Calculated properties

1. formation of SiH2I* and I* from SiH2I2* on the Co/Si-terminated CoSi(100) slab with Cl preadsorbed at an areal density of 8.5 nm⁻², surface cell area 1.17 nm²: rev-vdW-DF2 (remark: this method missed its lab check on clean surfaces' barriers; the surface itself rearranges; it may split as it lands; the saddle has no imaginary mode on a rigid slab; the layer rearranges into a higher form than its reference, and a lower one may exist; the barrier may be too low, as DFT didn't follow the whole path) ETS − EIS, with the adsorbed reactant as initial state 2.29 eV
2. 4-layer GaSe with AbbA BccB CbbC BccB stacking, atomic planes listed from the bottom, A/B/C for anions and a/b/c for cations: rev-vdW-DF2 (remark: not checked against measurements; sensitive to the choice of valence shells) perpendicular separation of neighbouring atomic planes across the gap between layers 1 and 2 from the bottom 3.213 angstrom, perpendicular separation of neighbouring atomic planes across the gap between layers 2 and 3 from the bottom 3.251 angstrom, perpendicular separation of neighbouring atomic planes across the gap between layers 3 and 4 from the bottom 3.259 angstrom
3. amorphous indium gallium oxide with an atomic In:Ga ratio of 2:1, O atom (bonded to 2 In and 2 Ga; 3.88 Å from the defect) at an O vacancy (charge 0; the missing O was bonded to 3 In; nearest metals In at 1.6 Å, In at 1.9 Å, In at 2.3 Å, In at 3.3 Å and In at 3.5 Å): DFT-r2SCAN (remark: such values missed their lab check; a learned potential made the glass) C_Q(¹⁷O) -1.21 MHz, electric field gradient asymmetry parameter 0.48
4. vanadium on W's site beside a vacancy of S in free-standing monolayer 2H-WS2: dielectric-dependent range-separated hybrid r2SCAN (remark: a charge is only barely stable; such values missed their lab check) charge-state transition level (+1/0) referenced to the VBM 0.12 eV, donor ionization energy (+1/0) 2.81 eV, ε(+1/0) vs. vacuum -6.31 eV
5. wurtzite GaN (P63mc), Os on Ga's site, charge +3, spin 1, about C3v symmetry, nucleus: Ga with 4 N at 1.91 to 2.09 Å, 3.24 Å from the atom with the most spin, mean of 3 alike: DFT-HSE06 (remark: the isotropic part lacks core polarization) isotropic hyperfine parameter a(⁶⁹Ga) 19.9 MHz, axial hyperfine coupling constant b of ⁶⁹Ga (with A∥ = a + 2b) 4.02 MHz
6. the reaction SiCl4* → SiCl3* + Cl* on Si-terminated tetragonal WSi2(112) precovered with 2.4 O per nm², 1.24 nm² cell: harmonic transition-state theory on RPBE//rev-vdW-DF2 (remark: the layer has a lower arrangement that the search missed; counts from the reactant's rearranged layer; the top may be too high, as its layer is in a higher form than the reactant's) log10 of the reactive sticking coefficient at 300 °C, neglecting site blocking by the layer -15.4
7. AlN(0001) with 3/4 ML of F (1 ML = one per top-layer Al atom), surface Al atom (bonded to F and 3 N; 1.7 Å below the adsorbate-free surface's top heavy atom) beside intact adsorbed HBr, surface coverage 1.00 nm⁻²: PBEsol ΔSCF on r2SCAN+rVV10 geometries (remark: its lab check passed, but had no case like this; the slab has an unscreened polarization field; the slab's own field lowers the top's lines by roughly 0.55 eV against the substrate's; at best metastable, as a reacted form is lower; a bond of the surface opens) ΔEB(Al 2p3/2) relative to the substrate line -0.33 eV
8. Al(CH3)F2 adsorbed on the Al-terminated Ni2Al3(10-11) surface: detailed balance with unit sticking on r2SCAN+rVV10//rev-vdW-DF2 (remark: the same calculation in rev-vdW-DF2 missed its lab check on binding energies) log10(k_des/s⁻¹) at 200 °C -9.3, log10(k_des/s⁻¹) at 300 °C -4.7, log10(k_des/s⁻¹) at 400 °C -1.5
9. IrCl(CO)3* dissociation into IrCl(CO)2* and CO* on Zn-precovered Ir(111) (15.5 Zn/nm²), surface cell area 1.03 nm²: harmonic transition-state theory on r2SCAN+rVV10//rev-vdW-DF2 (remark: the same calculation in rev-vdW-DF2 missed its lab check on clean surfaces' barriers; it may split as it lands; the barrier may be too high, as the path starts above the reactants' lowest state; the path may rise further; only an estimate, as no saddle converged; may be too fast, as any rise to the separated fragments isn't counted; further bonds break past the saddle) log10 k_fwd (s⁻¹) at 200 °C -4.6, log10 k_fwd (s⁻¹) at 300 °C -1.5, log10 k_fwd (s⁻¹) at 400 °C 0.6
10. HfSiO4 (I41/amd), B on Si's site next to P on Si's site, charge -1, spin 1/2, about C1 symmetry, nucleus: O with 1 P at 1.60 Å and 2 Hf at 2.21 to 2.28 Å, 1.6 Å from the atom with the most spin: r2SCAN on HSE06 geometries (remark: this charge is never the stable one; in a test radical the isotropic part was over 25% off the all-electron value) ¹⁷O isotropic hyperfine coupling constant -16.9 MHz, electron–nuclear dipolar coupling constant T for ¹⁷O (A∥ = A_iso + 2T) -3.65 MHz
11. O(2×2)/Ru(0001) surface with hcp-site O at 1/4 ML coverage, surface Ru atom (bonded to H, O and 9 Ru; 1.1 Å below the adsorbate-free surface's top heavy atom; one of 2 alike) beside reacted dicobalt hexacarbonyl tert-butylacetylene (split into C12H9Co2O6 (on O and Ru) and H (on Ru)), surface coverage 0.57 nm⁻²: r2SCAN ΔSCF on r2SCAN+rVV10 geometries (remark: its lab check passed, but had no case like this; other products may be lower) EB(Ru 3d5/2) (EF = 0, calibrated to one experimental line) 280.05 eV, ΔEB(Ru 3d5/2) relative to the substrate line 0.06 eV, ΔBE_initial(Ru 3d5/2) vs. substrate peak 0.13 eV, final-state term of ΔEB(Ru 3d5/2) relative to the substrate peak -0.07 eV
12. amorphous In-Zn oxide (In:Zn = 2:1), O atom (bonded to 3 In and 1 Zn at 2.04 to 2.24 Å), defect-free, quenched sample 3: DFT-r2SCAN (remark: such values missed their lab check; a learned potential made the glass) C_Q(¹⁷O) -1.31 MHz, electric field gradient asymmetry parameter 0.54
13. the gas-phase protolysis RhH(CO)4 + PH3 → Rh(PH2)(CO)4 + H2: PBE0-D3(BJ) on a saddle from the learned potential OrbMol-v2 (remark: not checked against measurements; DFT didn't confirm this saddle) electronic energy of the singlet transition state relative to the separated reactants 295.2 kJ mol⁻¹
14. MoS2 (N = 5) in the AbA–BaB–CbC–BaB–AbA stacking order, atomic planes listed from the bottom, A/B/C for anions and a/b/c for cations: optB86b-vdW (remark: not checked against measurements; this method probably binds layers somewhat too strongly) binding energy per interface between layers 25.29 meV/Å^2
15. gaseous S2, name: disulfur: binary-encounter-Bethe (BEB) theory on G0W0 levels//ωB97X-D3(BJ) (remark: not checked against measurements) energy of the electron-impact ionisation cross-section maximum 61 eV
16. the gas-phase oxidative addition MoHCp(CO)2 + H2O → MoH2Cp(OH)(CO)2: PBE0-D3(BJ)//ωB97X-D3(BJ) (remark: the same calculation in ωB97M-V missed its lab check on transition metals' reaction enthalpies) enthalpy change of the reaction at 298 K -29.4 kJ mol⁻¹
17. α-Al2O3, O vacancy paired with a Zn dopant on an Al site (V_{O}–Zn_{Al}), charge +2, spin 1/2, about C1 symmetry, nucleus: O with 3 Al at 1.85 to 1.99 Å and 1 Zn at 1.90 Å, 3.87 Å from the atom with the most spin, mean of 2 alike: DFT-HSE06 ¹⁷O A-tensor eigenvalue of smallest magnitude 7.00 MHz, ¹⁷O principal hyperfine coupling constant (middle by magnitude) 7.27 MHz, ¹⁷O A-tensor eigenvalue of largest magnitude -88.8 MHz, core-polarization contribution to the ¹⁷O isotropic hyperfine coupling constant 26.7 MHz
18. m-HfO2(-111) bearing 2.3 nm⁻² terminal and 2.3 nm⁻² bridging OH, then dosed with 0.8 nm⁻² HCl, recoil ejection of HfCl from the surface, simulated at 0 K in a 1.31 nm² cell, one trajectory: HfCl (6 Hf-O bonds to the surface, Hf 2.41 Å below the highest atom) kicked as a whole along the outward normal with 14.87 eV, the departing fragment being the kicked atoms plus any ligands held on them, less any that have broken away: r2SCAN molecular dynamics (remark: may be off, as the trajectory didn't conserve energy well) departing fragment's kinetic energy normal to the surface at 176.8 fs 1.00 eV, departing fragment's kinetic energy normal to the surface at 229.3 fs 0.95 eV, departing fragment's kinetic energy normal to the surface at 289.3 fs 0.63 eV, departing fragment's kinetic energy normal to the surface at 361.3 fs 0.40 eV
19. PtCl2(CO)2* → PtCl(CO)2* + Cl* on Si-terminated PtSi(011) (b < a < c) with 5.7 I nm⁻² preadsorbed, surface cell area 1.58 nm²: optB88-vdW//rev-vdW-DF2 (remark: the same calculation in rev-vdW-DF2 missed its lab check on clean surfaces' barriers; the surface itself rearranges; it may split as it lands; the barrier may be far too high, as the top wasn't joined to the reactant; no saddle, as the path falls straight to the products) maximum energy along the proposed reaction path, relative to the adsorbed reactant 0.81 eV
20. amorphous indium gallium zinc oxide with an atomic ratio of In:Ga:Zn = 1:4:1, O atom (bonded to 1 In, 1 Ga and 1 Zn at 1.87 to 2.07 Å), pristine structure from quench run 6: DFT-r2SCAN (remark: such values missed their lab check; a learned potential made the glass) C_Q(¹⁷O) 3.62 MHz, electric field gradient asymmetry parameter 0.57
21. α-cristobalite SiO2(101) with 4.9 single silanols per nm², band of the symmetric C-H stretch of CH3 bonded to C (3 modes per cell) at the reacting site after the step O-H* + Hf(OEt)4 → O-Hf(OEt)3* + EtOH, 1.6 nm² cell: DFT-PBEsol (remark: the product may have lower forms) average length of the bonds undergoing the stretching vibration 1.103 angstrom
22. amorphous In-Ga oxide (In:Ga = 1:2), O atom (neighbours Ga at 1.78 Å (which has 4 O), In at 1.97 Å (4 O); 2.92 Å from the defect) at an O vacancy (charge 0; the missing O was bonded to 2 In and 1 Ga; nearest metals In at 1.8 Å, Ga at 1.8 Å, In at 2.5 Å, Ga at 3.6 Å and Ga at 3.6 Å), 1 eV broadening, energy scale calibrated to ZnO's measured peak: LAK with a full core hole on r2SCAN geometries (remark: not checked against measurements; a learned potential made the glass) O K-edge absorption cross section at the 1st of 4 peaks 0.43 Mb, O K-edge absorption cross section at the 2nd of 4 peaks 0.93 Mb, O K-edge XAS peak height (absolute cross section, 3rd of 4 peaks) 0.67 Mb, peak absorption cross section σ_peak at the oxygen K edge (4th peak out of 4) 0.45 Mb
23. V2N (No. 162), Re_{i} migration: DFT-r2SCAN (remark: not checked against measurements) migration barrier within the (001) plane 1.71 eV, upper-bound activation energy for migration in three dimensions 2.46 eV, formation energy of the highest transition state for Re migration, referenced to bulk Re 7.80 eV
24. 3C-SiC (F-43m), Pt on Si's site, 3C polytype, charge 0, spin 1, about Cs symmetry, nucleus: Pt with 4 C at 2.04 to 2.05 Å, part of the defect and with the most spin: DFT-HSE06 (remark: the ground state is unsure) N↑ − N↓ in the atom's Voronoi cell 0.597 electrons, spin-up minus spin-down s occupation in the atom's PAW sphere -0.003 electrons, local p-channel spin population (PAW-sphere projection) 0.057 electrons, atomic d spin population ρd (PAW sphere) 0.362 electrons